DFT results

When an isolated sheet of SnAt2 (two layers, parallel, At over At) is calculated with r2SCAN+rVV10, the CBM depth below vacuum is 3.80 eV. We ran HSE12 on an isolated sheet of PbAt2 (two layers, parallel, At over Pb) and found that its CBM depth below vacuum is 3.70 eV. When an isolated sheet of CdBr2 (cadmium bromide) (two layers, parallel, Br over Br) is calculated with LDA, the CBM depth below vacuum is 4.22 eV.